{"formula": "Al7Ag5Y", "sg": "C2, No. 5", "xc": "r²SCAN", "unit-cell edge length a [Å]": 10.70, "cell parameter along the b axis [Å]": 8.995, "length of lattice vector c [Å]": 5.504}
{"formula": "Pd4Zr3P4", "sg": "Immm, No. 71", "xc": "r²SCAN", "unit-cell edge length a [Å]": 3.643, "cell parameter along the b axis [Å]": 7.467, "length of lattice vector c [Å]": 12.94}
{"formula": "A15 AuV3", "sg": "Pm-3n, No. 223", "case": "cobalt-on-gold substitution (Co_Au), substitution level 1/8", "xc": "r²SCAN", "unit-cell edge length a [Å]": 4.814, "average of the 12 shortest interatomic distances from the doping site [Å]": 2.598, "relative variation of the volume per atom [%]": -1.595}
{"formula": "Y3Sb2S", "sg": "P-3m1", "case": "Pb substituting for Sb, 1 in 8", "xc": "r²SCAN", "unit-cell edge length a [Å]": 4.247, "length of lattice vector c [Å]": 10.37, "average of the 6 shortest interatomic distances from the doping site [Å]": 3.043, "relative variation of the volume per atom [%]": 0.528}
{"formula": "La5Ag4Al", "sg": "P4/mmm", "xc": "r²SCAN", "unit-cell edge length a [Å]": 3.793, "length of lattice vector c [Å]": 19.28}
{"formula": "Pd3Si", "sg": "I-4, No. 82", "case": "silver-on-palladium substitution (Ag_Pd) (14-fold site), 4.17% Ag doping", "xc": "r²SCAN", "unit-cell edge length a [Å]": 9.815, "length of lattice vector c [Å]": 4.787, "average of the 14 shortest interatomic distances from the doping site [Å]": 2.849, "relative variation of the volume per atom [%]": 0.718}
{"formula": "C2NH8Br", "sg": "P21/m, No. 11", "xc": "HSE06+D3", "unit-cell edge length a [Å]": 4.517, "cell parameter along the b axis [Å]": 6.145, "length of lattice vector c [Å]": 8.299}
{"formula": "CuRuNb", "sg": "I4mm, No. 107", "case": "hafnium-on-niobium substitution (Hf_Nb), substitution level 1/9", "xc": "r²SCAN", "unit-cell edge length a [Å]": 3.254, "length of lattice vector c [Å]": 8.288, "average of the 10 shortest interatomic distances from the doping site [Å]": 2.723, "relative variation of the volume per atom [%]": 0.635}